DFT results

surface reaction HCOOH(ads) → CHOH(ads) + O(ads) on Rh(211) precovered with 1.7 ethylcyclopentadienyl groups per nm², supercell area of 1.78 nm² by RPBE//rev-vdW-DF2 -> activation barrier from the adsorbed reactant 1.11 eV, reverse activation barrier from the separately adsorbed products 1.42 eV
the reaction CH3CH2I* → CH2CH2I* + H* on Mo(110) precovered with 10.7 CO per nm², 1.12 nm² cell by RPBE//rev-vdW-DF2 (remark: the barrier may be too high, as the path starts above the reactants' lowest state; further bonds break past the saddle; the reactant is unbound in this method, so this means little; the top lies below the separated reactants or products) -> activation barrier from the adsorbed reactant 1.79 eV
the reaction IrCp(CO)2* → IrCp(CO)* + CO* on Ir(111) precovered with 7.4 O per nm², 1.61 nm² cell by rev-vdW-DF2 (remark: this method missed its lab check on clean surfaces' barriers) -> activation barrier from the adsorbed reactant 0.06 eV, energy of the transition state relative to the gas-phase reactant -2.27 eV